1. wurtzite Al0.75Sc0.25N with Zn on 8.33% of the cation sites and Si on 8.33% of the cation sites, stress-free, one quasi-random Al28Sc12Si4Zn4N48 cell, single domain: r²SCAN+rVV10 (remark: not checked against measurements) piezoelectric tensor element e33 2.13 C/m2, piezoelectric tensor element e31 -0.68 C/m2, piezoelectric tensor element e15 -0.30 C/m2, thin-film piezoelectric stress constant e31,f (clamped) -1.74 C/m2
2. Ir(111) surface with a 1/4 ML (2×2) oxygen overlayer in fcc hollow sites, C atom (in C3H5O; bonded to 2 H and 2 C) of reacted EtCOOH (split into C3H5O (on Ir and O) and OH (on Ir)), at a coverage of 0.98/nm²: RPBE ΔSCF on r²SCAN+rVV10 geometries (remark: its lab check passed, but had no case like this; other products may be lower) BE(C 1s) relative to the Fermi edge with single-line experimental calibration 284.73 eV
3. gaseous IrCl(OH), name: chloro(hydroxo)iridium: ωB97M-V//ωB97X-D3(BJ) Ir 5d character of the excess-electron orbital in the relaxed anion 96 %, r_rms (added-electron orbital, anion at its optimized geometry) 1.1 angstrom
4. the gas-phase dissociative electron attachment e⁻ + MnH(CO)2 → Mn(CO)2⁻ + H: CCSD(T)//ωB97X-D3(BJ) (remark: not checked against measurements; a ground state's spin is unsure) thermochemical threshold Eth(0 K) 1.88 eV
5. free-standing ZrO₂ slab (parent phase: tetragonal P42/nmc, orientation: (001), cation layers: 6), indices referred to a 3.6 × 3.6 × 5.2 Å cell, 1 O adsorbed as peroxide per 26 Å² surface cell on each side: r²SCAN+rVV10 (remark: not checked against measurements) interlayer relaxation between cation layers 1 and 2 relative to the bulk (numbered from the surface, averaged over both faces) -0.1 %, interlayer relaxation between cation layers 2 and 3 relative to the bulk (numbered from the surface, averaged over both faces) 0.4 %, interlayer relaxation between cation layers 3 and 4 relative to the bulk (numbered from the surface, averaged over both faces) 0.2 %
6. amorphous Al2O3 with 7.2 OH per nm², reaction [C5H7O2]* + Hf(NMe2)4 → NMe2* + [C5H7O2]Hf(NMe2)3* (Hf(NMe2)4 = tetrakis(dimethylamido)hafnium) at a full inhibitor layer of acetylacetone (enol) (bound by Hacac + OH* → C5H7O2* + H2O; 3.6 per nm²), less one molecule per cell,, 1.11 nm² cell, gas at 10 Pa: transition-state theory on ωB97M-V//r²SCAN+rVV10 (remark: not checked against measurements; an unconfirmed saddle; one patch of a glass that a learned potential made; the slab has a lower form; with estimated vibrations) common logarithm of the forward reaction rate coefficient (per second, from the adsorbed state) at 250 °C -14.5
7. the gas-phase dissociative electron attachment e⁻ + NbOF2 → NbF2⁻ + O: PBE0-D3(BJ)//ωB97X-D3(BJ) (remark: not checked against measurements) thermochemical threshold Eth(0 K) 6.21 eV
8. gaseous Ru(acac)(CO)2⁻, singlet, anion of: (acetylacetonato)dicarbonylruthenium: ωB97X-D3(BJ) distance from central Ru to ligand O 2.126 angstrom, distance from central Ru to ligand C 1.808 angstrom, ∠C–Ru–C 87 degrees, smallest angle between Ru–C and Ru–O bonds at the same Ru atom 94 degrees, largest carbon–ruthenium–oxygen bond angle 179 degrees, ∠O–Ru–O 85 degrees
9. SiH₂Cl₂* → SiH₂Cl* + Cl* on Si-terminated C54-TiSi₂(111) with 17.6 Ti/nm² preadsorbed, 1.36 nm² surface supercell: harmonic transition-state theory on RPBE//rev-vdW-DF2 (remark: the program warned about an electronic state; an adsorbed state may be short-lived; no saddle, as the path falls straight to the products; may be too fast, as any rise to the separated fragments isn't counted; a reactant or product has no intact minimum; further bonds break past the saddle) log₁₀(k_−1/s⁻¹), reverse step, per site with θ = 1 for each reacting adsorbate, T = 300 °C -19.6
10. reaction Rh(Cp)* → Rh* + (Cp)* on Al/Rh-terminated RhAl(110): optB88-vdW//rev-vdW-DF2 (remark: the same calculation in rev-vdW-DF2 missed its lab check; a much lower path may exist; DFT didn't follow the whole path) intrinsic activation energy of the surface step, from the adsorbed reactant 1.84 eV
11. gaseous Si(allyl)F3⁺, doublet, cation of: (allyl)trifluorosilane: ωB97X-D3(BJ) minimum center–ligand bond length r(Si–C) 1.942 angstrom, maximum centre-to-ligand Si–C distance 3.499 angstrom, distance from central Si to ligand F 1.561 angstrom, θ_min(F–Si–F) 111 degrees, largest F–Si–F bond angle 113 degrees, smallest F-Si-allyl angle 85 degrees
12. α-Bi₂Pd (space group C2/m), r2SCAN-optimized geometry with lattice parameters b < c < a: r2SCAN Fermi velocity averaged over the Fermi surface 8.16 ×10⁵ m/s